Calculated properties

As3Ga3InSb (space group Pm, No. 6), V_As (q = 0) (next to 3 Ga and 1 In), 32-atom simulation cell / r2SCAN / avg. 1NN radial relaxation around the defect (+ outward, − inward) -0.176 angstrom / max. displacement of host atoms 1.017 angstrom